We ran rev-vdW-DF2 on subsurface interstitial C under the Mo(110) surface (1.8 C atoms/nm², most stable site up to 2.15 Å deep) and found that its height of C above the clean surface's top atoms is -0.80 Å, its distance from C to the nearest Mo is 1.95 Å and its Bader charge of C is -1.35 e.

When an isolated pair of neutral Cl and Ir atoms (lowest electronic state found, relative to the separate atoms) is calculated with scalar-relativistic CCSD(T) (remark: not checked against measurements; lacks spin-orbit coupling, which matters here), the interaction energy (1.6 Å apart) is 3.690 eV, the interaction energy (1.8 Å apart) is -1.354 eV and the interaction energy (2 Å apart) is -2.918 eV.

We ran rev-vdW-DF2 with HSE06 band edges on the point defect Si_Zr in monoclinic zirconium oxide (with the pure elements as reservoirs) (remark: not checked against measurements) and found that its formation energy with Fermi level in mid gap is 4.47 eV and its most stable charge with Fermi level in mid gap is 0.00 e.

We ran harmonic transition-state theory on optB88-vdW//rev-vdW-DF2 on the Langmuir–Hinshelwood step HCl* + O* → OH* + Cl* on Si-terminated Mo₃Si(110) (remark: the same calculation in rev-vdW-DF2 missed its lab check on barriers; no saddle was found on the path) and found that its log10 of the forward rate constant in s⁻¹ (200 °C, per site at unit coverages) is 13.0, its log10 of the forward rate constant in s⁻¹ (300 °C, per site at unit coverages) is 13.1, its log10 of the forward rate constant in s⁻¹ (400 °C, per site at unit coverages) is 13.1 and its log10 of the backward rate constant in s⁻¹ (300 °C, per site at unit coverages) is 6.1.

When the activated complex for nitrogen diffusion into the (0001) face of ruthenium (the most weakly bound atom of an adsorbed layer of 5.2 N atoms/nm² (3 per cell), with the others left on the surface, between its most stable site on the surface and that up to 2.15 Å deep) is calculated with rev-vdW-DF2, the vibrational frequency of N in the fixed host (lower of two modes across the path) is 500 cm⁻¹ and the vibrational frequency of N in the fixed host (higher of two modes across the path) is 786 cm⁻¹.

When regular Ga-O bond near the a-Al₂O₃/a-InGaZn₄O₇ interface (0.3 Å into the amorphous InGaZn4O7 from interface 1, total charge 0, reaction: Ga-O + H2 → Ga-H + H-O) is calculated with HISS + transition-state theory with a kT/h prefactor (remark: one path at one site in one model; an end point may not be fully relaxed; not checked against measurements), the log10 of the zero-point-corrected forward rate per second (at 125 °C) is -1.2 and the log10 of the zero-point-corrected forward rate per second (at 400 °C) is 4.8.

We ran r2SCAN+rVV10 on wurtzite AlN with B on 8.33% of the cation sites ((0001) film at +2% biaxial strain, one quasi-random Al44B4N48 cell) and found that its volume per cation site is 20.47 Å³, its c/a ratio is 1.553, its mean internal parameter u is 0.3867 and its mean in-plane stress (positive if tensile) is 9.2 GPa.

We ran a mean-field microkinetic model on rev-vdW-DF2 (worse than guessing on published processes) on thermal ALD of Ir on Ir(111) using sequential pulses of CpIr(C2H4)2, O₂ and NH₃ (doses: 10 Pa for 2 s then 100 Pa for 10 s then 100 Pa for 10 s, with 5 s purges) (remark: this model missed its lab check; the model has no sink for the precursor's carbon, so any that stays limits growth; no sign that the precursor is stable; rests on which adsorbates are assumed to crowd each other; the precursor may go on decomposing, so the real window may end far lower; the film may be impure; near this end, the outcome rests on a by-product's vapour pressure, which is very unsure) and found that its highest temperature of the ALD window (scanned from 50 to 400 °C) is 350 °C.